Simulation summary

| Formula | Space group | System | Method | Remark | Result |
|---|---|---|---|---|---|
| Al3Sc | Pm-3m | Os migration by the vacancy mechanism, on Al's site, paired with a vacancy of Al, rich limits set by the pure elements or spontaneous vacancies, ignoring other compounds | optB86b-vdW on r2SCAN geometries | the same calculation in r2SCAN missed its lab check; diffusion in real samples may be far faster | activation energy of diffusion with equilibrium vacancies (Al-rich) 3.65 eV; activation energy of diffusion with equilibrium vacancies (Sc-rich) 3.01 eV |
| amorphous Ga-Zn-O with Ga:Zn = 2:1 | - | O atom (neighbours Ga at 1.84 Å (which has 4 O), Ga at 1.88 Å (3 O), Zn at 1.94 Å (4 O); 2.94 Å from the defect) at an O vacancy (charge 0; the missing O was bonded to 3 Ga; nearest metals Ga at 1.4 Å, Ga at 1.9 Å, Ga at 2.7 Å, Zn at 3.2 Å and Ga at 3.5 Å) | r2SCAN with a full core hole | such values missed their lab check; a learned potential made the glass | shift of the onset of the O K-edge absorption (relative to the same atom without the defect) -0.43 eV; shift of the centroid of the O K-edge absorption (relative to the same atom without the defect) 0.05 eV |
| unpassivated AlN(10-10) surface | - | etch step (*F)(*NH)AlF2 → the surface without it + AlF3(g) (AlF3 leaving; once the site has reacted with 3 HF), periodic slab with a lateral area of 0.93 nm² | RPBE//r2SCAN+rVV10 | not checked against measurements; the initial surface has a lower form | reaction energy (to the separated products) 1.79 eV |
| an extra He atom in amorphous Ta36Si14N50 | - | mean over cells | r2SCAN | not checked against measurements; a cell of the glass isn't fully settled; the settled glass's own saddles weren't calculated, which makes the barrier unsure; the glass itself settled at a site, which makes this unsure; a most stable site has a host atom moved to another place, and a lower one may have been missed; a learned potential made the glass | zero-point correction to the activation energy of diffusion 0.03 eV |
| ligand-exchange intermediate for HfF4(g) + BCl3(g) → HfClF3(g) + BCl2F(g) | - | in the singlet state, with the new bonds and those yet to be cleaved | PW6B95-D3(BJ)//ωB97X-D3(BJ) | not checked against measurements | enthalpy at 298 K relative to the separated reactants -51.7 kJ/mol |
| gas-phase dissociative ionization e⁻ + NbF5(SMe2) → NbF5⁺ + Me2S + 2 e⁻ | - | - | ωB97M-V//ωB97X-D3(BJ) | not checked against measurements | thermochemical threshold energy at 0 K 14.12 eV |
| ordered GeSe0.75S0.25 | P-1, #2 | Cl atom occupying a Se lattice site, chemically ordered alloy, 2i position bonded to 3 germanium atoms at 2.56 Å on average, referenced to the pure elemental phases | HSE06 | not checked against measurements | formation energy with Fermi level in mid gap 0.02 eV |
| amorphous mixed oxide of indium, gallium and zinc in the atomic proportions 1:4:1 | - | O atom (bonded to 1 In, 1 Ga and 1 Zn; 1.69 Å from the defect) at interstitial H (charge +1; as a hydroxyl; nearest metals Ga at 2.2 Å, Zn at 2.4 Å, Ga at 2.7 Å, In at 2.8 Å and In at 2.9 Å) | r2SCAN | such values missed their lab check; a learned potential made the glass | quadrupole coupling C_Q of ¹⁷O -4.03 MHz; field-gradient asymmetry η 0.48 |
| thermally activated ALD of HfSi on the (210) plane of HfSi terminated by silicon (cell edges a > c > b), dosing HfF4 and then SiH4 | - | doses: 10 Pa for 2 s then 100 Pa for 10 s, with 5 s purges | a mean-field microkinetic model on rev-vdW-DF2 (worse than guessing on published processes) | this model missed its lab check; some by-products' volatility is assumed; no growth of HfSi; that may be false, as this functional puts deposition too far uphill | net Hf growth per cycle (300 °C) 0.00 atoms/nm²; net Si growth per cycle (300 °C) 0.00 atoms/nm²; net Hf growth per cycle (400 °C) 0.024 atoms/nm²; net Si growth per cycle (400 °C) 0.049 atoms/nm² |
| niobium monocarbide | Fm-3m, #225 | vacancy-assisted In migration, C-site species + V_C pair, chemical-potential range cut off by elemental precipitation or spontaneous vacancies, stability against other compounds not imposed | r2SCAN | this method missed its lab check; diffusion in real samples may be far faster | activation energy of diffusion with equilibrium vacancies (Nb-rich) 2.80 eV; activation energy of diffusion with equilibrium vacancies (C-rich) 2.86 eV |
| C diffusion in bulk Cu | - | - | r2SCAN | this method missed its lab check | energy of the substitutional C above the most stable state of C there 1.00 eV; energy of the interstitial C above the most stable state of C there 0.00 eV |
| ruthenium aluminide | Pm-3m, #221 | vacancy-assisted Mo migration, starting from an Mo_Ru–V_Ru pair, whose minimum-energy arrangement puts Mo on the Al sublattice | r2SCAN | not checked against measurements; the host rearranges differently round the pair and the lone vacancy | solute-vacancy binding energy (positive if they attract) 0.57 eV |
| CuScP2Se6 monolayer isostructural with monolayer CuInP2S6 | - | in a form with the mobile ion in the middle plane, moved towards the phosphorus, on the polar form's lattice | r2SCAN+rVV10 | not checked against measurements | energy relative to the polar form 15.33 meV per 10-atom cell |
| gold | Fm-3m, #225 | Cu dissolved | RPBE on r2SCAN geometries | the same calculation in r2SCAN missed its lab check on differences between solutes | equilibrium activation energy of diffusion by vacancies, from its most stable site 0.78 eV |
| diffusion of the pair of substitutional Al and a vacancy on Si sites along the (112)[1-10] symmetric tilt grain boundary in C11b WSi2 | - | - | RPBE | not checked against measurements | migration barrier (along [1-10]) 2.12 eV; migration barrier (along [11-1]) 2.66 eV; migration barrier in the easiest direction minus the bulk's 1.50 eV; migration barrier in the easiest direction minus the bulk's, plus the segregation energy 0.01 eV |
| CF3CHO* on Rh(100) | - | - | rev-vdW-DF2 | this method missed its lab check | adsorption energy (negative if bound) -1.52 eV; formation energy (against H2O(g), CH4(g), HF(g) and H2(g)) 3.28 eV |